DFT results

According to r2SCAN-L, Al2CsRbS4 (C2, #5) has a direction-averaged hole mass m_h (harmonic mean) of 1.930 m0 and a RbAlS2–CsAlS2 mixing energy (C2/c endmembers as reference) of 4.243 meV per atom. At the r²SCAN level, Cu2In (Fd-3m, #227) (remark: without LO-TO splitting) shows a highest phonon wavenumber at q = 0 (without LO–TO splitting) of 295 cm^-1. According to GFN1-xTB (tight binding), ZrS3 (P21/m) (-2% uniaxial strain along [100]) (remark: doubtful: it relaxed to a cell whose proportions differ from the given one's by over 8%) has a volume per atom of 18.7 Å^3/atom. At the r²SCAN level, IrV (Pm-3m, #221) shows a ΔH_f of -0.36 eV/atom.